Sc2RuAl (P4/mmm), at 1.5 GPa by AM05 (remark: without LO-TO splitting) => highest zone-center phonon frequency 306 cm⁻¹
BeSeTeZn (Pmm2) by r²SCAN => lattice constant a 3.979 Å, lattice constant b 4.009 Å, lattice constant c 5.685 Å, density 5.145 g/cm³, mean distance to the nearest neighbour 2.386 Å, shortest distance from Te to its first shell of neighbours 2.443 Å
ordered Ba₀.₃₇₅Sr₀.₆₂₅Ge₂ (Pm) by PET-MAD-S 1.6 (machine-learned potential) => lowest optical phonon at the zone centre (negative if imaginary) 38.58 cm⁻¹
Al₄Nb₂Sc (I4/mmm) by GGA-PBEsol => resistivity at 300 K 25.1 μΩ cm
ordered Ta₀.₅Nb₀.₅Pt₅ (C2/m) by HSE => volume 15.4 Å³ per atom
ordered Hf₀.₅Zr₀.₅RuBi (P-4m2) by GGA-PBEsol => volume 21.5 Å³ per atom
BaMg2O3 (Immm), -1.5% biaxial strain in the (010) plane by HSE06+BSE => binding energy of the lowest direct exciton 0.546 eV, refractive index at 589 nm with excitons 2.013
BaCuMg (P4/nmm) by r²SCAN => formation energy -0.01 eV per atom